Computed values

DFT (PBEsol) gives Nb_4 on bare Si(100)-p(2×2) with tilted (buckled) dimers (most stable configuration found, no reaction with the surface) (remark: the same calculation in r2SCAN+rVV10 missed its lab check; an atom lies within the surface; may include a change of the surface itself; the program warned about an electronic state; a cluster fell apart in this method; the flat form isn't level) an energy released per atom on forming the adsorbed cluster from free gas-phase atoms (positive if exothermic) of 7.10 eV.